Computed values

Formula  Space group  Case  Theory  Remark  Result
BAs  F-43m  interstitial Be at the As core of the 90° Shockley partial, Burgers vector 1/6⟨112⟩, line along ⟨110⟩, glide plane (111), core structure: glide set, with the double-period reconstruction, one defect per 13.5 Å of line  DFT (r2SCAN)  -  shortest interatomic distance to Be at the core in charge state -2 2.16 angstrom; Löwdin charge on Be at the dislocation core in charge state -2 1.37 e; distance of the lowest-energy site from the dislocation core centre, charge state -2 3.5 angstrom; excess Voronoi volume, in the undecorated dislocation core, of the lowest-energy site for defect charge -2 6.1 %
diamond cubic Si  Fd-3m  Bi on Si's site next to S on Si's site, net spin 0 μB at charge +1 and 1 μB at charge 0  HISS  it has rearranged away from the named sites; such values missed their lab check  energy released on relaxing charge state +1 from the equilibrium geometry of charge state 0 to its own 0.03 eV; Huang–Rhys factor for lattice relaxation after the charge-state change 0 → +1, evaluated in charge state +1 1.1; effective phonon energy ħΩ in charge state +1, along the +1/0 configuration coordinate 32 meV; energy released on relaxing charge state 0 from the equilibrium geometry of charge state +1 to its own 0.03 eV; Huang–Rhys factor for lattice relaxation after the charge-state change +1 → 0, evaluated in charge state 0 0.97; effective phonon energy ħΩ in charge state 0, along the +1/0 configuration coordinate 30 meV
reactant complex of the gas-phase ligand exchange MoHCp(CO)3 + AlCl3 → MoHCl(CO)3 + AlCpCl2  -  singlet  r2SCAN-D4//ωB97X-D3(BJ)  not checked against measurements  H(298 K) − ΣH(free reactants, 298 K) -62.2 kJ mol⁻¹
a-In-Ga-O (cation ratio In:Ga = 3:1)  -  O atom (bonded to 4 In; 3.58 Å from the defect) at an O vacancy (charge +2; the missing O was bonded to 2 In and 1 Ga; nearest metals In at 2.3 Å, Ga at 2.3 Å, In at 2.4 Å, Ga at 3.2 Å and In at 3.4 Å)  HSE06 on r2SCAN geometries  such values missed their lab check; a learned potential made the glass; includes a lasting rearrangement of the glass; the sign means little, as η is near 1  ¹⁷O QCC (C_Q) 2.04 MHz